Simulation summary

Calculations on PtNiCuAl3 [P3m1] (+2.4% uniaxial strain along [1-100]) with SOGGA11 yield a mean density of states in a window of roughly ±0.2 eV centred on EF of 0.271 states/eV per atom, a directionally averaged bare plasma frequency of 6.078 eV, a (ρλ)_avg over directions of 11.54 10⁻¹⁶ Ω m² and a stress along the uniaxial loading direction (positive for tension) of 2.246 GPa. With r2SCAN, we obtain for Zn3In [I4/mmm, tetragonal] (on the lattice of Pd3In) a mean density of states in a window of roughly ±0.2 eV centred on EF of 0.271 states/eV per atom. With PBEsol, we obtain for MgZr2Sn [P4/mmm, tetragonal] a mean density of states in a window of roughly ±0.2 eV centred on EF of 0.802 states/eV per atom, a mean magnitude of the group velocity on the Fermi surface of 4.145 10⁵ m/s, a G_VRH of 47.51 GPa, a Hill-averaged Young's modulus of 121.9 GPa, an elastic stiffness coefficient c11 of 129.3 GPa and an elastic stiffness coefficient c12 of 75.96 GPa. Calculations on Sr3CuAg2As3 [R32, rhombohedral] (at 2 GPa) with r2SCAN yield a mean density of states in a window of roughly ±0.2 eV centred on EF of 0.131 states/eV per atom. Calculations on BaAgInSn2 [Imm2, orthorhombic] with HSE06 yield a mean density of states in a window of roughly ±0.2 eV centred on EF of 0.247 states/eV per atom. Calculations on Hf2AlN3 [Immm, orthorhombic] (on the lattice of Hf2ZrN3) with LDA yield a mean density of states in a window of roughly ±0.2 eV centred on EF of 0.280 states/eV per atom. With WC, we obtain for Sc2RuNi [P4/mmm] a mean density of states in a window of roughly ±0.2 eV centred on EF of 0.420 states/eV per atom. With rev-vdW-DF2, we obtain for La4AsPBr4 [C2/m, monoclinic] a mean density of states in a window of roughly ±0.2 eV centred on EF of 0.312 states/eV per atom.